Calculated properties

one-shot HSE06 on r2SCAN+rVV10 orbitals and geometries run on isolated slab with 8 metal-atom layers built from bulk ferroelectric Pca21 Hf₀.₅Zr₀.₅O₂ in the (011) orientation, P ∥ c, alternating Hf/Zr planes, 4 H₂O(ads)/37 Å² on each face (remark: not checked against measurements; some molecules are loosely bound and turn easily; sensitive to the arrangement of H; the k-mesh can miss a band edge) finished: EA (bulk band edge, positive polar face) = -0.13 eV, EA (bulk band edge, negative polar face) = 1.75 eV
r2SCAN+rVV10 run on Pbcn HfO₂ (100) slab in vacuum (6 cation layers), indices based on a 4.9 × 5.7 × 5.2 Å unit cell, +3% in-plane biaxial strain, no adsorbates (remark: not checked against measurements; the k-mesh can miss a band edge) finished: electron affinity from the bulk CBM, averaged over both surfaces = 3.16 eV
one-shot HSE06 on r2SCAN+rVV10 orbitals and geometries run on freestanding ZrO₂ membrane with (110) faces and 6 cation layers, derived from the tetragonal P42/nmc polymorph, reference cell for hkl: 3.6 × 3.6 × 5.2 Å, adsorbate loading per face: 3 H₂O per 26 Å² (remark: not checked against measurements; some molecules are loosely bound and turn easily; sensitive to the arrangement of H; the k-mesh can miss a band edge) finished: electron affinity from the bulk CBM, averaged over both surfaces = 1.11 eV